Simulation summary

CuMgSi [Pnma] by r2SCAN → ΔE_f -0.1 eV/atom
ScAlB2O6 [R-3] by PBE → computed band-gap energy 4.3 eV
cesium orthoborate (Cs3BO3) [C2/m], non-spin-polarized by PBE → average volume per atom 25 A^3/atom
In3Cs2Br9 [P-3m1] by r2SCAN+rVV10 → ΔE_f -1.3 eV/atom
K2InH6B [P21/m] by r2SCANh → computed band-gap energy 1.7 eV
EuLiOSe [P4/nmm] by the free ion's multiplets → effective magnetic moment of the free f ion at 300 K 3.1 Bohr magnetons
MnNi2O4 [Imma] by r2SCAN+U → ΔE_f -1.5 eV/atom
Cs2MnO2 [I4/mmm] by HSE06 → average volume per atom 28 A^3/atom